First-principles data

DFT-r2SCAN predicts that tetragonal thorium osmium silicide ThOsSi<sub>3</sub> in No. 107 has a magnitude of the Os quadrupole coupling constant of 295 MHz and a highest-frequency Os NQR line of 148 MHz.
DFT-r2SCAN predicts that NaLa4AuO8 in Cmmm has a magnitude of the Au quadrupole coupling constant of 369 MHz and a highest-frequency Au NQR line of 185 MHz.
DFT-r2SCAN predicts that monoclinic magnesium iridium germanide Mg<sub>2</sub>Ir<sub>2</sub>Ge in No. 15 has a magnitude of the Ir quadrupole coupling constant of 568 MHz and a highest-frequency Ir NQR line of 289 MHz.
DFT-r2SCAN gives LaIrGeO in P4/nmm a magnitude of the Ir quadrupole coupling constant of 336 MHz and a highest-frequency Ir NQR line of 168 MHz.
DFT-r2SCAN predicts that CuAg3Au4 in I4/mmm has a magnitude of the Au quadrupole coupling constant of 80.9 MHz and a highest-frequency Au NQR line of 40.9 MHz.
r2SCAN+rVV10 predicts that PdAuBi6 in R-3 has a magnitude of the Au quadrupole coupling constant of 142 MHz and a highest-frequency Au NQR line of 71.1 MHz.
DFT-r2SCAN gives tetragonal BaIr<sub>4</sub>In<sub>2</sub>Sn<sub>4</sub> intermetallic in No. 121 a magnitude of the Ir quadrupole coupling constant of 211 MHz and a highest-frequency Ir NQR line of 108 MHz.
DFT-r2SCAN gives cubic CoIr<sub>3</sub> intermetallic in No. 221 a magnitude of the Ir quadrupole coupling constant of 180 MHz and a highest-frequency Ir NQR line of 90.0 MHz.
r2SCAN+U predicts that triclinic copper cobalt iridium oxide CuCoIrO<sub>6</sub> in No. 2 has a magnitude of the Ir quadrupole coupling constant of 245 MHz and a highest-frequency Ir NQR line of 125 MHz.
DFT-r2SCAN predicts that orthorhombic strontium palladium gold germanide Sr<sub>3</sub>Pd<sub>2</sub>Au<sub>2</sub>Ge<sub>4</sub> in No. 71 has a magnitude of the Au quadrupole coupling constant of 474 MHz and a highest-frequency Au NQR line of 240 MHz.
r2SCAN+rVV10 predicts that monoclinic Cs<sub>2</sub>Hg<sub>2</sub>P<sub>2</sub>Se<sub>6</sub> in No. 12 has a magnitude of the Hg quadrupole coupling constant of 438 MHz and a highest-frequency Hg NQR line of 219 MHz.
DFT-r2SCAN predicts that monoclinic bismuth platinum iridium oxide Bi<sub>2</sub>PtIrO<sub>8</sub> in No. 10 has a magnitude of the Ir quadrupole coupling constant of 248 MHz and a highest-frequency Ir NQR line of 125 MHz.
DFT-r2SCAN gives Ru2IrGa3 in P4/mmm a magnitude of the Ir quadrupole coupling constant of 96.8 MHz and a highest-frequency Ir NQR line of 48.4 MHz.
DFT-r2SCAN gives rhombohedral Co<sub>2</sub>IrAl<sub>4</sub> intermetallic in No. 166 a magnitude of the Ir quadrupole coupling constant of 39.2 MHz and a highest-frequency Ir NQR line of 19.6 MHz.
DFT-r2SCAN gives hexagonal scandium gold aluminum germanide Sc<sub>3</sub>AuAl<sub>3</sub>Ge<sub>2</sub> in No. 189 a magnitude of the Au quadrupole coupling constant of 101 MHz and a highest-frequency Au NQR line of 50.4 MHz.
r2SCAN+rVV10 gives Ba2HgO2At2 in C2/m a magnitude of the Hg quadrupole coupling constant of 602 MHz and a highest-frequency Hg NQR line of 302 MHz.
DFT-r2SCAN predicts that tetragonal Sc<sub>2</sub>Au<sub>2</sub>Zn intermetallic in No. 127 has a magnitude of the Au quadrupole coupling constant of 266 MHz and a highest-frequency Au NQR line of 138 MHz.
DFT-r2SCAN predicts that orthorhombic Y<sub>2</sub>CuAu intermetallic in No. 38 has a magnitude of the Au quadrupole coupling constant of 308 MHz and a highest-frequency Au NQR line of 167 MHz.
DFT-r2SCAN predicts that Li2HgAlF8 in Cmmm has a magnitude of the Hg quadrupole coupling constant of 50.0 MHz and a highest-frequency Hg NQR line of 27.2 MHz.
DFT-r2SCAN gives SrHgO2 in R-3m a magnitude of the Hg quadrupole coupling constant of 734 MHz and a highest-frequency Hg NQR line of 367 MHz.
DFT-r2SCAN predicts that tetragonal La<sub>2</sub>Au<sub>2</sub>In intermetallic in No. 127 has a magnitude of the Au quadrupole coupling constant of 352 MHz and a highest-frequency Au NQR line of 176 MHz.
DFT-r2SCAN gives hexagonal potassium magnesium iridium oxide K<sub>3</sub>MgIr<sub>2</sub>O<sub>9</sub> in No. 194 a magnitude of the Ir quadrupole coupling constant of 292 MHz and a highest-frequency Ir NQR line of 147 MHz.
r2SCAN+rVV10 gives ThHg2Rb2I6 in No. 12 a magnitude of the Hg quadrupole coupling constant of 43.1 MHz and a highest-frequency Hg NQR line of 22.2 MHz.
DFT-r2SCAN predicts that tetragonal scandium iridium germanide ScIrGe in No. 129 has a magnitude of the Ir quadrupole coupling constant of 34.6 MHz and a highest-frequency Ir NQR line of 17.3 MHz.